First-principles data

Q: What does DFT (r2SCAN) give for Sr2Mg3ZnSn4 (No. 115)?
A: The ΔH_f is -0.4 eV per atom.

Q: What does DFT (r2SCAN) give for Tm2Au2Sn (P42/mnm)?
A: The N(E_F) including spin-orbit coupling is 0.28 per eV per atom.

Q: What does DFT (r2SCAN) give for Ca2IrPt3Ge4 (No. 115)?
A: The electric field gradient V_zz at Ca is 1.03 ×10²¹ V/m², the quadrupole asymmetry parameter for calcium is 0.25, the magnitude of e²qQ/h at the Ca site is 1.02 MHz and the highest zero-field quadrupole resonance frequency of the Ca nuclei is 0.216 MHz.

Task: estimate the r2SCAN+rVV10 result for Mg3In2Se6 (R3).
Answer: effective mass of conduction electrons within the a–b plane 0.20 m₀ and electron effective mass along c 0.25 m₀